alpha-ruthenium tetraphosphide (#14), P–Ru antisite pair, charge: 0
functional: r2SCAN
energy cost of swapping two nearby atoms: 4.02 eV